{"formula": "PtTe5", "sg": "#65", "xc": "rVV10", "density of states within about 0.2 eV of the Fermi level [states/eV per atom]": 0.338}
{"formula": "Ca2PtO4", "sg": "Pbam", "xc": "GGA-PBEsol", "bulk modulus [GPa]": 128}
{"formula": "CaMgSe2", "sg": "#166", "xc": "DFT-LDA", "theoretical band gap [eV]": 2.3}
{"formula": "Ca4AsP11", "sg": "#1", "case": "biaxially strained by -2% in the (100) plane", "xc": "HSE06 hybrid DFT", "theoretical smallest direct gap [eV]": 2.000}
{"formula": "Na2MgHgF6", "sg": "#146", "case": "[1-100] axis strained by +1%, remaining dimensions unchanged", "xc": "GW (G0W0 from PBE)", "theoretical band gap [eV]": 6.0}
{"formula": "WSeTe", "sg": "C2/m", "case": "-2% biaxial strain in the (100) plane", "xc": "r²SCAN+D3(BJ)", "volume [Å³/atom]": 23}
{"formula": "silver iodate", "sg": "#160", "xc": "GW (G0W0 from PBE)", "theoretical band gap [eV]": 3.0, "observed": "AgIO3 (Pca21): band gap 3.4 eV (approximate value)"}
{"formula": "Sr4O2IBr3", "sg": "#8", "xc": "r2SCAN meta-GGA", "static dielectric constant": 10}
{"formula": "LiAlSe2O8", "sg": "#12", "xc": "r²SCANh", "theoretical smallest direct gap [eV]": 4.970}
{"formula": "Be2SeTe", "sg": "#115", "xc": "DFT-LDA", "volume [Å³/atom]": 19}
{"formula": "CsKGaCl5", "sg": "#44", "xc": "GGA-PBEsol", "electron effective mass [m_e]": 0.62}
{"formula": "Hf2CuAl", "sg": "#38", "xc": "r2SCAN meta-GGA", "density of states within about 0.2 eV of the Fermi level [states/eV per atom]": 0.899, "mean Fermi velocity [10⁵ m/s]": 3.164, "Drude plasma energy (mean over directions) [eV]": 4.131, "resistivity times mean free path, ρλ (mean over directions) [10⁻¹⁶ Ω m²]": 11.65}
{"formula": "Ge2Si3C2", "sg": "#160", "case": "at a pressure of 4 GPa", "xc": "r2SCAN meta-GGA", "remark": "without LO-TO splitting", "highest zone-center phonon [cm-1]": 797}
{"formula": "W2MoPt", "sg": "#123", "xc": "PBEsol+DMFT", "largest lasting moment of a d shell in the paramagnet [μB]": 0.107, "largest instantaneous moment of a d shell [μB]": 1.737, "mass enhancement of the quasiparticles": 1.036}
{"formula": "CdMg2S2Se", "sg": "#160", "case": "at a pressure of 4 GPa", "xc": "PET-OMat-S+D3(BJ) (machine-learned potential)", "volume [Å³/atom]": 23}
{"formula": "Ga7AlS8", "sg": "#156", "xc": "PET-MAD-S 1.6+D3(BJ) (machine-learned potential)", "lowest optical phonon at the zone centre (negative if imaginary) [cm⁻¹]": 14.97}
{"formula": "In2Al3P5", "sg": "#119", "case": "at a pressure of 3 GPa", "xc": "GGA-PBEsol", "remark": "without LO-TO splitting", "highest zone-center phonon [cm-1]": 456}
{"formula": "Rh3CuNi4", "sg": "P4/mmm", "xc": "SCAN", "remark": "doubtful: it includes the strain energy of another functional's geometry", "formation energy [eV/atom]": 0.0}
{"formula": "NiAlAs", "sg": "#216", "case": "constrained to the NiAlP lattice", "xc": "DFT-LDA", "theoretical band gap [eV]": 0.0}
{"formula": "CuAlC4N4", "sg": "#215", "xc": "r2SCAN meta-GGA", "lowest optical phonon at the zone centre (negative if imaginary) [cm⁻¹]": 63.62, "mean electronic relative permittivity": 2.757, "long-wavelength refractive index (mean over directions)": 1.661, "birefringence (extraordinary less ordinary index)": 0.000}
{"formula": "RbAsS2", "sg": "#9", "case": "+2% biaxial strain parallel to (010), zero out-of-plane strain", "xc": "SCAN+rVV10", "energy relative to the unstrained cell [meV/atom]": 3.290, "mean in-plane stress, positive in tension [GPa]": 0.878}
{"formula": "AuRhCu2", "sg": "#123", "xc": "r2SCAN meta-GGA", "remark": "doubtful", "Drude plasma energy (mean over directions) [eV]": 5.093, "Drude plasma energy (in the basal plane) [eV]": 4.964}
{"formula": "Fr3Cs3H2F4", "sg": "#12", "xc": "HSE06 hybrid DFT", "theoretical band gap [eV]": 3.9}
{"formula": "Na2TaBiO6", "sg": "#146", "xc": "GGA-PBEsol", "formation energy [eV/atom]": -1.9}